{"formula": "the reaction N(CH3)2* + HI* → HN(CH3)2* + I* on Mo(110)", "xc": "r²SCAN+rVV10//rev-vdW-DF2", "remark": "the same calculation in rev-vdW-DF2 missed its lab check; probably too high; no saddle, as the path falls straight to the products", "ΔE_max of the proposed path vs. separately adsorbed reactants [eV]": 0.59}
{"formula": "surface step AlH(CH3)2Cl* + RuCl(CO)3* → Al(CH3)2Cl* + RuHCl(CO)3* on the aluminum-terminated (100) face of RuAl", "xc": "rev-vdW-DF2", "remark": "this method missed its lab check; no saddle, as the path falls straight to the products", "ΔE_max of the proposed path vs. separately adsorbed reactants [eV]": 1.18}